1. cassiterite (tin(IV) oxide), Au interstitial (Auᵢ): hybrid DFT (HSE06) (remark: a lower state may be missing; a further charge may be stable; a charge may not be stable; the carriers may be the host's own; this method missed its lab check) upper limit of the stable charge-state range 4 e
2. initially clean Mo(110) with 4.8 H atoms added per nm², recoil ejection of H from the surface, primary knock-on atom H in the topmost position, 3 H–Mo bonds to the slab, directed along the normal toward vacuum, 0.84 nm² cell, 0 K: DFT (r2SCAN) mean length of its H-Mo bonds to the surface (before the kick) 2.00 Å, Bader partial charge on the recoil hydrogen atom before it is kicked -0.43 e, mean Bader charge ⟨q_Mo⟩ of its bonding partners before the recoil 0.18 e
3. ZrCl₄ on unpassivated, bare Ni(111), 1.20 intact molecules per nm²: rev-vdW-DF2 (remark: the same calculation in r2SCAN+rVV10 missed its lab check) E_ads (negative for stable adsorption) -1.95 eV
4. Ru [P63/mmc], Ir on Ru's site at the prismatic ⟨a⟩ edge dislocation, Burgers vector 1/3⟨11-20⟩, line along [0001], glide plane (1-100), one defect per 8.5 Å of line: RPBE on PBEsol geometries (remark: the same calculation in r2SCAN missed its lab check in other metals) dislocation binding energy Eb (Eb > 0 means attraction) 0.05 eV
5. gas-phase reaction TiCp(OiPr)3 → TiCp(OH)(OiPr)2 + propene: transition-state theory on ωB97M(2)//PBE0-D3(BJ) (remark: not checked against measurements) log10(k∞/s⁻¹) at 200 °C -13.6, log10(k∞/s⁻¹) at 300 °C -8.9, log10(k∞/s⁻¹) at 400 °C -5.5
6. nitrogen-on-oxygen substitutional defect in amorphous indium-gallium-zinc oxide (In:Ga:Zn molar ratio of 1:3:2), EF = EC, relative to ½N₂ and ½O₂, O site bonded in the pristine host to Ga at 1.86, 1.87 and 2.19 Å and In at 2.30 Å: hybrid DFT (HSE06) (remark: a learned potential made the glass; not checked against measurements, and a related check on crystals missed; a single hole may be bound too weakly; one site in one model) charged-state formation energy (q = 0) 4.95 eV
7. amorphous InGaZnO4 of low density (5.53 g/cm³), Zn atom (bonded to 4 O; 3.38 Å from the defect) at an O vacancy holding one H (charge +1; as H on metal; the missing O was bonded to 2 In and 1 Zn; nearest metals In at 2.1 Å, In at 2.1 Å, Zn at 2.7 Å, Zn at 3.6 Å and Zn at 3.6 Å): DFT (r2SCAN) (remark: such values missed their lab check; a learned potential made the glass) ⁶⁷Zn quadrupole coupling C_Q (eQV_zz/h) -20.1 MHz, electric field gradient asymmetry parameter 0.39
8. oxygen vacancy (V_O) close to the interface between amorphous Al₂O₃ and amorphous InGa₃Zn₂O₈, 4.0 Å deep in a-InGa₃Zn₂O₈ from interface 1, bonded to 2 Ga and 1 In, for EF at the valence band edge of a-InGa₃Zn₂O₈ and O₂ molecules as the reservoir: HISS (remark: one site in one model; a nearby site is lower; a lower state of another sort isn't counted; not converged with the cell's size; a lower structure may be missing; not checked against measurements) ΔHf (q = +2) -2.00 eV
9. RuCpEt(CO)2 adsorbed on bare monoclinic WO3(001), coverage 0.92 per nm², intact: r²SCAN+rVV10 shortest bond from adsorbate O to surface W 2.47 Å, maximum change in Ru–C bond length upon adsorption -0.024 Å, maximum change in C–O bond length upon adsorption 0.018 Å
10. freestanding (011)-oriented ZrO₂ thin film 16 cation layers thick, cut from the ferroelectric orthorhombic Pca2_1 phase, polar along c, both faces bare and identified by their as-cleaved polarity: r²SCAN+rVV10 (remark: not checked against measurements; the film left that phase as it relaxed, and what it became depends on the search) excess stress per surface in the direction of the 5.27 Å cell edge (positive values tensile) -6.07 N/m, surface excess stress per side of the slab, at right angles to the 5.27 Å cell axis (negative if compressive) 12.33 N/m, magnitude of the excess shear stress per face along the 5.27 Å cell edge 0.03 N/m
11. gaseous GeBrI3, name: bromotriiodogermane: ωB97X-D3(BJ) germanium–bromine distance 2.278 Å, distance from the germanium centre to a ligand iodine atom 2.464 Å, Br–Ge–I angle 109 deg, θ(I–Ge–I) 110 deg
12. hydroxylated (001) face of anatase-phase TiO₂ bearing 4.7 terminal OH groups per square nanometer, O atom (in C9H21O6Ti; bonded to 2 O) of the adsorbed product of the step O-Ti(OiPr)3* + O3 → O-Ti(OiPr)2(OCMe2-OOOH)* (earlier: Ti(OiPr)4 binds at O-H and loses OiPr as iPrOH), adsorption density 0.78 nm⁻²: r²SCAN ΔSCF on r²SCAN+rVV10 geometries (remark: not checked against measurements; the real surface's full reconstruction is left out; the product may have lower forms) initial-state part of the O 1s shift (relative to O bonded to 2 O in gaseous O3) -4.73 eV